First-principles data

non-crystalline In–Ga–Zn oxide with [In]:[Ga]:[Zn] = 5:1:3, O atom (bonded to 3 In; 3.57 Å from the defect) at an O vacancy holding one H (charge -1; as H on metal; the missing O was bonded to 2 In and 2 Zn; nearest metals In at 1.6 Å, In at 2.0 Å, Zn at 2.1 Å, Zn at 3.2 Å and Zn at 3.5 Å)
functional: LAK on r²SCAN geometries
remark: such values missed their lab check; a learned potential made the glass; metals trap two of the electrons, and in HSE06 such forms are almost never as stable as charge +1
¹⁷O quadrupole coupling constant (C_Q): 4.02 MHz